{"compound": "Al2PAs", "space_group": "R3m, No. 160", "system": "-2.4% (0001) biaxial strain", "method": "GW (G₀W₀@PBE)", "theoretical smallest direct gap [eV]": 2.864}
{"compound": "TaSi", "space_group": "Cmmm", "method": "PW91", "density of states within about 0.2 eV of the Fermi level [states/eV per atom]": 0.414, "mean Fermi velocity [10⁵ m/s]": 8.278}
{"compound": "Al2BP3", "space_group": "C2221, No. 20", "system": "atomic ordering with C2221 symmetry", "method": "GGA-PBEsol", "density [g/cm³]": 2.564, "mean distance to the nearest neighbour [Å]": 2.122, "lattice constant a [Å]": 5.231, "lattice constant b [Å]": 15.24, "lattice constant c [Å]": 5.123}
{"compound": "Cs2RbAsBr6", "space_group": "Fm-3m, No. 225", "system": "+1.5% biaxial (001) strain at constant perpendicular cell length", "method": "GGA-PBEsol", "hole mass (harmonic mean over directions) [m_e]": 1.082, "energy relative to the unstrained cell [meV/atom]": 1.936, "mean in-plane stress, positive in tension [GPa]": 0.553}
{"compound": "NiRh4Al5", "space_group": "P4/m", "method": "PET-OMat-S (machine-learned potential)", "shear modulus (Hill average) [GPa]": 42.07, "Young's modulus (Hill average) [GPa]": 117.1, "elastic constant C11 [GPa]": 271.3, "elastic constant C12 [GPa]": 130.4, "elastic constant C13 [GPa]": 139.2, "elastic constant C33 [GPa]": 263.2}
{"compound": "MnFeNi6", "space_group": "P4/mmm, No. 123", "system": "+1.2% (001) biaxial strain", "method": "GGA-PBE", "lattice constant a [Å]": 5.087, "lattice constant c [Å]": 3.514, "density [g/cm³]": 8.453, "mean distance to the nearest neighbour [Å]": 2.507, "shortest distance from Ni to its first shell of neighbours [Å]": 2.499, "longest distance from Ni to its first shell of neighbours [Å]": 2.575}
{"compound": "InGaAl2P4", "space_group": "Pm, No. 6", "system": "applied [001]–[100] shear of +6.75%", "method": "PBE0@PBE", "theoretical band gap [eV]": 2.6}
{"compound": "B2NP", "space_group": "P-6m2, No. 187", "method": "LDA", "electron effective mass [electron masses]": 0.28}
{"compound": "TlAlSSe", "space_group": "R3m, No. 160", "method": "optB88-vdW", "lowest optical phonon at the zone centre (negative if imaginary) [cm⁻¹]": 47.68}
{"compound": "TaW", "space_group": "Cmmm, No. 65", "method": "PET-MAD-S 1.6 (machine-learned potential)", "bulk modulus [GPa]": 191}
{"compound": "hexagonal perovskite CsMgCl3", "system": "-2.4% (0001) biaxial strain", "method": "GGA-PBE", "volume [Å³ per atom]": 29}
{"compound": "Ir2CoPdSi8", "space_group": "R-3m, No. 166", "method": "r²SCAN", "remark": "doubtful: it includes the strain energy of another functional's geometry", "formation energy [eV per atom]": -0.4}